Computed values

| formula | case | theory | Voronoi atomic spin population ρ [electrons] |
|---|---|---|---|
| c-silicon | Zn-vacancy complex (ZnSi–VSi), charge -1, spin 1/2, about Cs symmetry, nucleus: Si with 3 Si at 2.36 to 2.41 Å and 1 Zn at 2.76 Å, 3.62 Å from the atom with the most spin, mean of 2 alike | r2SCAN on HSE06 geometries | 0.052 |